Computed values

HSE06-D3(BJ)//r2SCAN+rVV10 gives the reaction OH* + Si(OH)(OtBu)3 → C12H27O4Si* + H2O (Si(OH)(OtBu)3 = tris(tert-butoxy)(hydroxy)silane) on methylated a-SiO₂ representing SiOCH, with surface densities of 2.8 nm⁻² for Si-CH₃ and 1.4 nm⁻² for OH (1.45 nm² cell) (remark: r2SCAN+rVV10 missed its lab check on barriers; one patch of a glass that a learned potential made; the slab may have a lower form) an energy barrier with respect to the adsorbed state of 1.57 eV and a transition-state level, with the zero of energy at the separated reactants of 0.38 eV.
r2SCAN+rVV10 gives the reaction AsH3 → AsH2* + H* (opening one of the surface's Si-Si bonds) on Si(100)-(2×1) with two Cl per dimer, one on each dimer atom (1.18 nm² cell) (remark: this method missed its lab check on barriers) an energy barrier with respect to the adsorbed state of 2.00 eV and a transition-state level, with the zero of energy at the separated reactants of 1.85 eV.